Simulation summary

## Cu2BaO4 (#88)
r2SCAN meta-GGA results
lattice parameter along the a axis: 6.271 Å
c: 9.491 Å

## chalcopyrite silver aluminum selenide (#122), Sb atom occupying a Se lattice site (Sb(Se)), site fraction 1/16
HSE06 hybrid DFT results
lattice parameter along the a axis: 6.034 Å
c: 11.06 Å
mean dopant–neighbour distance over the 4 closest atoms: 2.673 Å
volume change per atom: 1.494 %

## RhNb2 (#140), (101) slab, 6.0 Å thick film
HISS results
density of electronic states g(E) within roughly 0.2 eV on either side of the Fermi level: 0.694 states/eV per atom

## Hf2CSe (#160), Zr atom occupying a Hf lattice site (Zr(Hf)) (site 1 of 2), site fraction 1/14
OFR2 results
remark: doubtful: it includes the strain energy of another functional's geometry
substitution energy E_sub: -0.17 eV

## Sc3As2 (Pnma), (010) surface, 5.8 Å film
r2SCAN meta-GGA results
vacuum work function: 3.58 eV

## PdBaCl4 (#60), (010) slab, 18.6 Å thick film
HISS results
valence band maximum below the vacuum level: 7.60 eV

## InZnPtBa (#160), (11-20) slab, 9.0 Å thick film
r2SCAN meta-GGA results
surface energy: 0.73 J/m^2

## AlFe3Y2 (#166)
r2SCAN meta-GGA results
density of electronic states g(E) within roughly 0.4 eV on either side of the Fermi level: 1.053 states/eV per atom
spin polarisation in the vicinity of the Fermi level: -46.43 %
maximum local spin moment: 2.559 Bohr magnetons